Simulation summary

When Bi2FeO6V in C2/c, monoclinic is calculated with PBE+U, the formation energy from the elements is -1.87 eV/atom.
When collapsed tetragonal As2CaFe2 is calculated with PET-OMat-S (machine-learned potential), the atomic volume is 16.6 Å3/atom.
When Cu2GaO4Sc in P-3m1, trigonal is calculated with DFT-PBEsol, the modulus of rigidity (Hill average) is 50.15 GPa, the VRH Young's modulus is 135.7 GPa, the elastic constant C11 is 215.7 GPa, the elastic constant C12 is 80.70 GPa and the elastic constant C13 is 109.0 GPa.
When tetragonal O4SrW (external pressure of 4 GPa) is calculated with DFT-PBE, the calculated bandgap is 4.44 eV.
We ran DFT-PBE on Pb2SSe in Pmm2, orthorhombic and found that its lowest zone-center optical phonon frequency (negative if imaginary) is -34.92 cm⁻¹.
We ran DFT-PBE on AlTiZr2 in R-3m, rhombohedral (uniaxial [11-20] strain of +1.6%) and found that its atomic volume is 20.0 Å3/atom.
When AlGa4N6Y in Cm, monoclinic is calculated with SevenNet-l3i5 (machine-learned potential), the atomic volume is 12.5 Å3/atom.
We ran DFT-PBE on AsBi3Ga4 in Amm2, orthorhombic (remark: without LO-TO splitting) and found that its top zone-centre optical mode is 202 cm⁻¹.
We ran DFT-PBEsol on HI3K4 in P4/mmm, tetragonal and found that its ρ is 2.808 g/cc, its mean nearest-neighbor separation is 3.224 Å, its cell parameter a is 4.859 Å, its lattice constant c is 13.48 Å and its average distance from the I site to its 6 nearest neighbors is 3.461 Å.
When AlGa2Sb3 in I-4m2, tetragonal is calculated with DFT-PBE, the elastic constant C33 is 73.66 GPa, the elastic constant C44 is 36.19 GPa, the νH is 0.241, the empirical-model Hv is 4.403 GPa, the polycrystalline longitudinal elastic wave velocity vl is 4.173 km s⁻¹ and the transverse elastic wave velocity in the polycrystal is 2.437 km s⁻¹.
When C5MoNb2Ta2 in R-3m, rhombohedral (ε_biax = +2% in the (0001) plane) is calculated with DFT-PBE, the DOS within ~0.2 eV of EF is 0.437 states/eV per atom, the E(ε) − E(0) is 15.47 meV per atom and the mean in-plane stress σ∥ (positive = tensile) is 10.87 GPa.
We ran DFT-PBEsol on Bi2Na in Fd-3m, cubic and found that its atomic volume is 33.2 Å3/atom.